ScHf2Sb (Cmcm), 121Sb nuclear gamma resonance (NGR) spectrum
functional: DFT (r2SCAN)
δ_IS (Sb, rel. to InSb): 2.09 mm/s
e²qQ for Sb: 0.28 mm/s
electric field gradient V_zz at Sb: -0.65 ×10²¹ V/m²
electric field gradient asymmetry η at the antimony nucleus: 0.00

NbSbO4 (Pna21), 121Sb Mössbauer spectrum
functional: DFT (r2SCAN)
δ_IS (Sb, rel. to InSb): -5.20 mm/s
e²qQ for Sb: 15.00 mm/s
electric field gradient V_zz at Sb: -34.2 ×10²¹ V/m²
electric field gradient asymmetry η at the antimony nucleus: 0.24

Na3Sc2SbS6 (C2/m), 121Sb nuclear gamma resonance (NGR) spectrum
functional: DFT (r2SCAN)
δ_IS (Sb, rel. to InSb): -8.84 mm/s
e²qQ for Sb: 1.08 mm/s
electric field gradient V_zz at Sb: -2.46 ×10²¹ V/m²
electric field gradient asymmetry η at the antimony nucleus: 0.10

Sc3SbS (C2/c), 121Sb nuclear gamma resonance (NGR) spectrum
functional: DFT (r2SCAN)
δ_IS (Sb, rel. to InSb): 1.34 mm/s
e²qQ for Sb: -4.36 mm/s
electric field gradient V_zz at Sb: 9.94 ×10²¹ V/m²
electric field gradient asymmetry η at the antimony nucleus: 0.21

Na3Ca2EuBiSb2 (Amm2), 121Sb nuclear gamma resonance (NGR) spectrum
functional: r2SCAN+rVV10
δ_IS (Sb, rel. to InSb): 1.48 mm/s
e²qQ for Sb: 1.09 mm/s
electric field gradient V_zz at Sb: -2.48 ×10²¹ V/m²
electric field gradient asymmetry η at the antimony nucleus: 0.39

MnSb2F8 (C2/m), 121Sb nuclear gamma resonance (NGR) spectrum
functional: r2SCAN+rVV10
δ_IS (Sb, rel. to InSb): -7.36 mm/s
e²qQ for Sb: 13.50 mm/s
electric field gradient V_zz at Sb: -30.8 ×10²¹ V/m²
electric field gradient asymmetry η at the antimony nucleus: 0.19

Na3BaYb2BiSb2 (Amm2), 121Sb Mössbauer spectrum
functional: r2SCAN+rVV10
δ_IS (Sb, rel. to InSb): 1.41 mm/s
e²qQ for Sb: 1.30 mm/s
electric field gradient V_zz at Sb: -2.95 ×10²¹ V/m²
electric field gradient asymmetry η at the antimony nucleus: 0.21

(H3O)SbBr6·2H2O (P2_1/c), 121Sb nuclear gamma resonance (NGR) spectrum
functional: r2SCAN+rVV10
δ_IS (Sb, rel. to InSb): 2.65 mm/s
e²qQ for Sb: -0.53 mm/s
electric field gradient V_zz at Sb: 1.20 ×10²¹ V/m²
electric field gradient asymmetry η at the antimony nucleus: 0.91

MnSb2O6Te (C2/c), 121Sb nuclear gamma resonance (NGR) spectrum
functional: DFT (r2SCAN)
δ_IS (Sb, rel. to InSb): -5.58 mm/s
e²qQ for Sb: 15.41 mm/s
electric field gradient V_zz at Sb: -35.1 ×10²¹ V/m²
electric field gradient asymmetry η at the antimony nucleus: 0.11

Ba2HgSbP (P2_1/m), 121Sb nuclear gamma resonance (NGR) spectrum
functional: r2SCAN+rVV10
δ_IS (Sb, rel. to InSb): 0.42 mm/s
e²qQ for Sb: 8.31 mm/s
electric field gradient V_zz at Sb: -19.0 ×10²¹ V/m²
electric field gradient asymmetry η at the antimony nucleus: 0.73

ScTiSbO6 (P-31c), 121Sb nuclear gamma resonance (NGR) spectrum
functional: DFT (r2SCAN)
δ_IS (Sb, rel. to InSb): 8.28 mm/s
e²qQ for Sb: -1.49 mm/s
electric field gradient V_zz at Sb: 3.39 ×10²¹ V/m²
electric field gradient asymmetry η at the antimony nucleus: 0.00

Y5NiSb2 (Pnma), 121Sb nuclear gamma resonance (NGR) spectrum
functional: r2SCAN+rVV10
δ_IS (Sb, rel. to InSb): 1.78 mm/s
e²qQ for Sb: 2.51 mm/s
electric field gradient V_zz at Sb: -5.72 ×10²¹ V/m²
electric field gradient asymmetry η at the antimony nucleus: 0.77

C16H10AgF6N4O2Sb (P-1), 121Sb nuclear gamma resonance (NGR) spectrum
functional: r2SCAN+rVV10
δ_IS (Sb, rel. to InSb): 9.88 mm/s
e²qQ for Sb: -0.55 mm/s
electric field gradient V_zz at Sb: 1.25 ×10²¹ V/m²
electric field gradient asymmetry η at the antimony nucleus: 0.43

Pd6Sn2Sb (P-62m), 121Sb Mössbauer spectrum
functional: DFT (r2SCAN)
δ_IS (Sb, rel. to InSb): 1.41 mm/s
e²qQ for Sb: -4.95 mm/s
electric field gradient V_zz at Sb: 11.3 ×10²¹ V/m²
electric field gradient asymmetry η at the antimony nucleus: 0.00

Ag2SnSbS4 (Pmn2_1), 121Sb nuclear gamma resonance (NGR) spectrum
functional: r2SCAN+rVV10
δ_IS (Sb, rel. to InSb): -5.33 mm/s
e²qQ for Sb: -3.62 mm/s
electric field gradient V_zz at Sb: 8.25 ×10²¹ V/m²
electric field gradient asymmetry η at the antimony nucleus: 0.75

Pb3SbBr3 (P21/m), 121Sb Mössbauer spectrum
functional: r2SCAN+rVV10
δ_IS (Sb, rel. to InSb): 0.28 mm/s
e²qQ for Sb: 1.73 mm/s
electric field gradient V_zz at Sb: -3.96 ×10²¹ V/m²
electric field gradient asymmetry η at the antimony nucleus: 0.41

AgSnSbTe3 (P2_1/m), 121Sb nuclear gamma resonance (NGR) spectrum
functional: r2SCAN+rVV10
δ_IS (Sb, rel. to InSb): -5.87 mm/s
e²qQ for Sb: 0.75 mm/s
electric field gradient V_zz at Sb: -1.72 ×10²¹ V/m²
electric field gradient asymmetry η at the antimony nucleus: 0.17

Sr2MgBiSb (Cmc2_1), 121Sb nuclear gamma resonance (NGR) spectrum
functional: r2SCAN+rVV10
δ_IS (Sb, rel. to InSb): 1.40 mm/s
e²qQ for Sb: -4.32 mm/s
electric field gradient V_zz at Sb: 9.86 ×10²¹ V/m²
electric field gradient asymmetry η at the antimony nucleus: 0.48

CdSbO2Cl (P2_1/m), 121Sb nuclear gamma resonance (NGR) spectrum
functional: DFT (r2SCAN)
δ_IS (Sb, rel. to InSb): -4.03 mm/s
e²qQ for Sb: 15.08 mm/s
electric field gradient V_zz at Sb: -34.4 ×10²¹ V/m²
electric field gradient asymmetry η at the antimony nucleus: 0.33

MgAg2Sb (P4/mmm), 121Sb Mössbauer spectrum
functional: DFT (r2SCAN)
δ_IS (Sb, rel. to InSb): -0.62 mm/s
e²qQ for Sb: -7.91 mm/s
electric field gradient V_zz at Sb: 18.0 ×10²¹ V/m²
electric field gradient asymmetry η at the antimony nucleus: 0.00

CsRb2SbBr6 (P2_1/c), 121Sb nuclear gamma resonance (NGR) spectrum
functional: r2SCAN+rVV10
δ_IS (Sb, rel. to InSb): -9.85 mm/s
e²qQ for Sb: 0.99 mm/s
electric field gradient V_zz at Sb: -2.26 ×10²¹ V/m²
electric field gradient asymmetry η at the antimony nucleus: 0.54

MgRhSb (Pnma), 121Sb Mössbauer spectrum
functional: DFT (r2SCAN)
δ_IS (Sb, rel. to InSb): 1.82 mm/s
e²qQ for Sb: -4.11 mm/s
electric field gradient V_zz at Sb: 9.38 ×10²¹ V/m²
electric field gradient asymmetry η at the antimony nucleus: 0.43

La5In2Sb (I4/mcm), 121Sb Mössbauer spectrum
functional: DFT (r2SCAN)
δ_IS (Sb, rel. to InSb): 1.38 mm/s
e²qQ for Sb: 4.48 mm/s
electric field gradient V_zz at Sb: -10.2 ×10²¹ V/m²
electric field gradient asymmetry η at the antimony nucleus: 0.00

ZrTiCSb (P-3m1), 121Sb nuclear gamma resonance (NGR) spectrum
functional: DFT (r2SCAN)
δ_IS (Sb, rel. to InSb): 0.06 mm/s
e²qQ for Sb: 10.52 mm/s
electric field gradient V_zz at Sb: -24.0 ×10²¹ V/m²
electric field gradient asymmetry η at the antimony nucleus: 0.00